Calculated properties

Ta diffusion along the coincidence interface of Ru(0001) with N-terminated TiN(111) (matched at 16:13 surface cells, rotated by 13.9°, TiN strained by 0.3% and 0.3%) was studied in RPBE (remark: the same calculation in r2SCAN missed its lab check; an idealized interface), where its E_segr vs the solute in its ground-state site in bulk Ru (<0 = bound) equals -1.72 eV.
boundary diffusion of Cl in hcp Ru along the (11-22)[1-100] symmetric tilt boundary was studied in r²SCAN (remark: this method missed its lab check), where its E_segr vs the solute in its ground-state site in bulk Ru (<0 = bound) equals -0.90 eV.